scalar-relativistic r2SCAN run on chromium–zirconium neutral-atom pair in isolation, lowest electronic state found, unrestricted calculation finished: ⟨S²⟩(R = 0.25 Å) = 2.01, ⟨S²⟩(R = 0.3 Å) = 2.30, ⟨S²⟩(R = 0.35 Å) = 6.01, ⟨S²⟩(R = 0.4 Å) = 6.01, ⟨S²⟩(R = 0.45 Å) = 2.01, ⟨S²⟩(R = 0.5 Å) = 0.00
scalar-relativistic r2SCAN run on an isolated pair of neutral Ti and Mo atoms, lowest electronic state found, spin-unrestricted finished: ⟨S²⟩(R = 1.2 Å) = 0.00, ⟨S²⟩(R = 1.3 Å) = 0.00, ⟨S²⟩(R = 1.4 Å) = 0.00, ⟨S²⟩(R = 1.5 Å) = 0.00, ⟨S²⟩(R = 1.6 Å) = 2.00, ⟨S²⟩(R = 1.8 Å) = 2.29